First-principles data

formula, symmetry, system, method, remark, Np↑ − Np↓ in the atom's PAW sphere [electrons]
θ-aluminum(III) oxide, C2/m, "H_i–Hf_Al center, charge +1, spin 1/2, on the Al site with 6 O at a mean 1.93 Å, about Cs symmetry, nucleus: O with 1 H at 1.09 Å and 3 Al at 1.83 to 2.01 Å, 1.09 Å from the atom with the most spin", HSE06 hybrid DFT, this charge is never the stable one, 0.095